{"formula": "a-In–Ga–Zn–O with cation ratio In:Ga:Zn = 3:1:2", "case": "O atom (bonded to 2 In and 2 Zn; 3.36 Å from the defect) at interstitial H (charge +1; as a hydroxyl; nearest metals Zn at 2.4 Å, Zn at 2.5 Å, Zn at 2.7 Å, Zn at 2.8 Å and Ga at 3.1 Å)", "xc": "r2SCAN meta-GGA", "remark": "not checked against measurements; a learned potential made the glass; without the cell's charged background, about 0.2 eV higher per unit of positive charge; with the core hole its sign may differ", "O 1s XPS binding energy shift (initial-state approximation) referenced to the mean of all O sites in the defect-free film [eV]": -0.22, "initial-state O 1s core-level shift (CLS) from the same atom's binding energy in the pristine structure [eV]": -0.26}
{"formula": "Si(110), with one H on each top Si atom, then modified (H replaced by F: 2.4 per nm²)", "case": "recoil ejection of SiF from the surface, kick along the outward normal to the group SiF as a whole, which has 3 Si-Si bonds to the surface and whose Si lies 1.31 Å below the highest atom, 1.25 nm² cell at 0 K", "xc": "HSE06 on r²SCAN geometries", "remark": "the same calculation in r2SCAN missed its lab check on differences between elements' cohesive energies", "energy to remove a neutral SiF fragment to infinity without any relaxation [eV]": 6.64}
{"formula": "N_3≡Sb configuration, Sb substituting for the dangling-bond Si, near the interface of Si3N4 on the polar GaN faces", "case": "N-face (000-1) GaN/a-Si3N4 interface 2, 5.1 Å into the Si3N4", "xc": "HISS", "remark": "one site in one model; shallow levels aren't counted; the carrier is trapped on other atoms nearby", "lowest-energy charge state with the Fermi level at the GaN valence band edge [e]": 2, "stable charge state for the Fermi level at the GaN conduction band minimum [e]": -2}
{"formula": "aqueous reaction with reactants CH3C(O)OOH and SiF(OH)2(CH3) and products CH3COOH and SiF(OH)2(OCH3)", "case": "undissociated solutes at 1 mol L⁻¹ in pure water, no explicit solvent molecules", "xc": "r²SCAN-D4/SMD//B3LYP-D4", "remark": "checked against only a few measurements", "reaction free energy at 25 °C [kJ mol⁻¹]": -312.1}
{"formula": "a Si dangling bond (backed by three Si) near the interface of SiO2 on Si(001) (model 3)", "case": "0.8 Å into the Si from interface 2, total charge 0, reaction: Si• + H2O → Si-OH + H", "xc": "HSE06 hybrid DFT", "remark": "one path at one site in one model; the bonds that change differ from those named; the released atom ends up bonded, not free; the products have a lower arrangement; not checked against measurements", "energy change from the isolated neutral dangling bond and gaseous H2O to the final state [eV]": 0.14}
{"formula": "AlH3(N(CH3)3) adsorbed on Al/Co-terminated CoAl(110) precovered with 14.3 Al per nm²", "case": "periodic surface cell of 0.91 square nanometres", "xc": "rev-vdW-DF2", "remark": "this method missed its lab check on clean surfaces", "adsorption energy E_ads (negative = bound) [eV]": -1.72}
{"formula": "Si(CH3)2(N(C(CH3)(NCH3))(CH3))* → Me-amd* + Si(CH3)2* on Co(0001)", "case": "Me-amd: N,N'-dimethylacetamidinate", "xc": "RPBE//rev-vdW-DF2", "remark": "not checked against measurements", "ΔE_r (each adsorbed species calculated separately) [eV]": -0.17}
{"formula": "amorphous In-Ga-Zn oxide (In:Ga:Zn = 1:4:1)", "case": "Ga atom (bonded to 5 O; 2.89 Å from the defect) at an O vacancy holding one H (charge -1; as H on metal; the missing O was bonded to 2 Ga; nearest metals Ga at 1.9 Å, Ga at 2.3 Å, Zn at 2.6 Å, Ga at 2.9 Å and Zn at 3.0 Å)", "xc": "HSE06 on r²SCAN geometries", "remark": "such values missed their lab check; a learned potential made the glass; metals trap two of the electrons, and in HSE06 such forms are almost never as stable as charge +1", "⁷¹Ga NMR quadrupolar coupling parameter C_Q [MHz]": 10.6}
{"formula": "acid hydrolysis of the Ti–O bond in the TiO2 cluster model Ti(OH)3-OTi(OH)3 by aqueous H3O⁺", "case": "hydrolysis in 1 M etchant with 4 extra explicit solvent waters", "xc": "ωB97M-V/C-PCM//B3LYP-D4", "remark": "this method missed its lab check; the change with temperature is unreliable; the metal has fewer neighbors than in many solids, so may react far more easily than its film; the metal may hold too few waters; ωB97M-V's barriers on metals are below measured ones; forms with a further bridge, which can be much lower, were left out", "common logarithm of the transition-state theory (TST) rate per bond per second in 1 molar etchant at 80 °C": 3.8, "common logarithm of the transition-state theory (TST) rate per bond per second in 1 molar etchant at 160 °C": 5.4}
{"formula": "an N dangling bond (backed by three Ga) with added F near the interface of Al2O3 on GaN(0001)", "case": "1.3 Å into the GaN from interface 2, the N face, (000-1), of GaN against Al2O3", "xc": "r2SCAN meta-GGA", "remark": "one site in one model; the site was built around H, so may be tight; a lower structure may be missing; the passivant doesn't stay bonded at the defect; the defect moves or rebonds away from this site; not checked against measurements", "binding energy with respect to atomic F (positive = exothermic binding), q = -1 → -1 [eV]": 2.86, "F binding energy E_b (free-atom reference, positive if bound, E_F at GaN midgap) [eV]": 2.86}
{"formula": "SiO2/4H-SiC(11-20) interface", "case": "C atom (bonded to 1 O at 1.46 Å and 3 Si at 1.82 to 1.93 Å; 2.6 Å from the defect's centre; 0.8 Å into the 4H-SiC from the interface) at N on C's site with added H (charge +2; 0.5 Å into the 4H-SiC from the interface) in a stack", "xc": "PBEsol ΔSCF on HSE06 geometries", "remark": "atoms' shifts narrowly missed their lab check; one small model of the interface", "ΔBE(C 1s) vs. the interior average of defect-free 4H-SiC [eV]": 2.63, "carbon 1s chemical shift excluding final-state screening, referred to the average photoemission line inside the defect-free SiC (4H polytype) [eV]": 2.28, "core-hole screening component of the carbon 1s XPS shift from the mean peak position inside the 4H-SiC without the defect [eV]": 0.35}
{"formula": "bare MgO(100)", "case": "one impact of a neutral 35 eV Ar atom, incident along the normal, aimed at a point 0.1 Å from the highest Mg atom, on a line that passes 0.10 Å from Mg at the top and 0.09 Å from O 2.1 Å below the top, slab at 0 K, at the moment of the greatest force on the projectile", "xc": "r2SCAN meta-GGA", "remark": "not checked against measurements; one trajectory, not a mean", "potential energy relative to the slab at rest and the projectile at infinity [eV]": 15.62}
{"formula": "reaction Ti(N(CH3)2)2Cl2(g) + 4 SiH3N(CH3)2(g) → TiSi2(s) + 6 CH3NCH2(g) + 2 SiH3Cl(g) + 6 H2(g)", "xc": "rev-vdW-DF2", "remark": "this method missed its lab check, putting depositions too far uphill", "ZPE-uncorrected reaction energy (electronic energies only) [eV]": 8.52, "free energy of reaction, ΔG_r, at 200 °C and a partial pressure of 1 bar for each gas [eV]": 1.79, "free energy of reaction, ΔG_r, at 300 °C and a partial pressure of 1 bar for each gas [eV]": 0.64, "free energy of reaction, ΔG_r, at 400 °C and a partial pressure of 1 bar for each gas [eV]": -0.52}
{"formula": "atomic oxygen (one atom) on freestanding 1L 1H-MoS2 with one vacancy in the top S sublayer", "xc": "r²SCAN+rVV10", "remark": "barely checked against measurements", "binding energy at the most stable site (relative to the free atom, positive if bound) [eV]": 7.11, "relative energy at the most stable site, ½ O2 reference [eV]": -4.31, "deepest-site energy with respect to the adsorbed atom on the undefected layer [eV]": -3.73}
{"formula": "a Ge vacancy near the interface of SiO2 on Si0.5Ge0.5(001) strained to Si", "case": "3.3 Å into the Si0.5Ge0.5 from interface 2, at a site bonded to 2 Ge + 2 Si", "xc": "HSE06 hybrid DFT", "remark": "one site in one model; a nearby site is lower; a lower state of another sort isn't counted; not converged with the cell's size; this method missed its lab check", "E_t − E_v (0/-1), Si0.5Ge0.5 [eV]": 0.08, "depth of the (0/-1) level below the Si0.5Ge0.5 conduction band minimum [eV]": 0.66, "E(0/-1) − E_V, with E_V of amorphous SiO2 [eV]": 4.76, "(0/-1) charge transition level below the CBM of amorphous SiO2 [eV]": 2.71}
{"formula": "an extra Cl atom in amorphous Ta50C25N25", "case": "mean over cells, without zero-point energy", "xc": "RPBE on rescaled r²SCAN geometries", "remark": "not checked against measurements; a site's energy may be too low, if the glass itself settled; a most stable site has a host atom moved to another place, and a lower one may have been missed; the glass itself settled at a site, which makes this unsure; for H in metallic glasses such barriers are mostly above the measured ones; a learned potential made the glass", "diffusion barrier [eV]": 4.28}